{"formula": "triclinic Ca2Zn2Bi3", "sg": "P-1", "case": "substitutional In on the Bi site (next to 1 Bi, 6 Ca and 1 Zn), 1 in 12", "xc": "LDA", "mean density of states in a window of roughly ±0.4 eV centred on EF [states/eV per atom]": 0.206}
{"formula": "orthorhombic NbPt2 (1 1 0) surface", "sg": "Immm", "case": "9.1 Å film", "xc": "HISS", "remark": "doubtful: it includes the strain energy of another functional's geometry", "γ_surf [J/m2]": 2.09}
{"formula": "cubic In6Al2PtO8", "sg": "Fm-3m", "xc": "r²SCAN", "electron effective mass [mₑ]": 0.19}
{"formula": "monoclinic RbAgInCl6", "sg": "C2", "case": "neutral native In interstitial, 27-atom cell", "xc": "GGA-PBEsol", "mean density of states in a window of roughly ±0.4 eV centred on EF [states/eV per atom]": 0.000}
{"formula": "tetragonal Mn5Fe2Ni3 (1 0 1) surface", "sg": "P4/mmm", "case": "11.2 Å film", "xc": "r²SCAN", "mean density of states in a window of roughly ±0.2 eV centred on EF [states/eV per atom]": 0.448, "DOS spin polarization near EF [%]": -38.59, "largest local spin magnetic moment μ_spin [Bohr magnetons]": 4.110}
{"formula": "tetragonal MgAg2Sn", "sg": "P4/mmm", "case": "substitutional In on the Sn site, 1 in 8", "xc": "GGA-PBEsol", "mean density of states in a window of roughly ±0.4 eV centred on EF [states/eV per atom]": 0.290}
{"formula": "tetragonal CaRhN", "sg": "P4/mmm", "case": "substitutional Cl on the N site, 1 in 8", "xc": "r2SCAN+rVV10", "mean density of states in a window of roughly ±0.4 eV centred on EF [states/eV per atom]": 0.408}
{"formula": "tetragonal RuPtO4", "sg": "I4_1md", "case": "neutral vacancy on the Pt sublattice, 24-atom cell, from the pure elements", "xc": "GGA-PBEsol", "E_form [eV]": 2.45}
{"formula": "tetragonal BaTiRhP2 (1 0 0) surface", "sg": "I-4m2", "case": "3.9 Å film", "xc": "GGA-PBEsol", "γ_surf [J/m2]": 1.31}
{"formula": "rhombohedral vanadium(IV) selenide", "sg": "R3m", "case": "two-dimensional structure, 1 layer", "xc": "rVV10", "electron affinity (EA) [eV]": 5.38}
{"formula": "monoclinic Lu4Sc2Zn5Si", "sg": "Cm", "xc": "r²SCAN", "Sc–neighbour distance averaged over the 8 closest atoms [Å]": 2.954, "Lu–neighbour distance averaged over the 8 closest atoms [Å]": 2.954}
{"formula": "Ti2VMoC4", "sg": "R3m", "xc": "LDA", "mean density of states in a window of roughly ±0.2 eV centred on EF [states/eV per atom]": 0.461}
{"formula": "tetragonal Ta2MoZn", "sg": "P4/mmm", "case": "neutral antisite Zn on the Ta sublattice, 32-atom cell, from the pure elements", "xc": "HSE06", "remark": "doubtful: it includes the strain energy of another functional's geometry", "E_form [eV]": 1.26}
{"formula": "orthorhombic WIrCo2", "sg": "Ama2", "xc": "GGA-PBEsol", "mean density of states in a window of roughly ±0.4 eV centred on EF [states/eV per atom]": 0.768, "DOS spin polarization near EF [%]": -0.63, "largest local spin magnetic moment μ_spin [Bohr magnetons]": 0.541}
{"formula": "NbO", "sg": "Pm-3m", "case": "Co substituting for Nb, 1 in 12", "xc": "r²SCAN", "unit-cell parameter a [Å]": 4.197, "mean distance between the dopant and its 4 nearest neighbours [Å]": 2.114, "change in average atomic volume [%]": -1.440}
{"formula": "orthorhombic ordered CdSe0.4Te0.6", "sg": "Imm2", "xc": "PET-OMat-S (machine-learned potential)", "V/N [Å³ per atom]": 33.7}
{"formula": "Zr3TiRh4", "sg": "P4/mmm", "case": "Hf substituting for Zr (12-fold site), 1 in 12", "xc": "GGA-PBEsol", "substitution energy [eV]": -0.16}
{"formula": "Ba2Ta2O7", "sg": "Cmcm", "xc": "r²SCAN", "unit-cell parameter a [Å]": 4.040, "b lattice parameter [Å]": 27.44, "c [Å]": 5.880}
{"formula": "monoclinic trihafnium tetranitride (0 0 1) surface", "sg": "C2/m", "case": "5.4 Å film", "xc": "HSE06", "electron affinity (EA) [eV]": 2.72}
{"formula": "monoclinic ZnAl2SnN4", "sg": "Pm", "case": "substitutional In on the Sn site, 1 in 4", "xc": "r²SCAN", "unit-cell parameter a [Å]": 5.310, "b lattice parameter [Å]": 3.214, "c [Å]": 5.591, "mean distance between the dopant and its 4 nearest neighbours [Å]": 2.114, "change in average atomic volume [%]": 0.098}
{"formula": "Hf2S", "sg": "P63/mmc", "xc": "r²SCAN", "ΔHf [eV/atom]": -1.18}
{"formula": "tetragonal Co2AgS4", "sg": "I4_1/amd", "xc": "PBEsol+DMFT", "maximum long-time d-shell magnetic moment in the paramagnetic phase [Bohr magnetons]": 0.057, "highest instantaneous on-site magnetic moment of the d electrons [Bohr magnetons]": 1.308}
{"formula": "Fr2WBr6", "sg": "Fm-3m", "case": "(111) surface, 6.2 Å film", "xc": "GGA-PBEsol", "γ_surf [J/m2]": 0.08}
{"formula": "monoclinic InAl3As3Sb", "sg": "Cm", "xc": "vdW-DF-cx", "computed lowest direct band-gap energy E_dir [eV]": 0.725}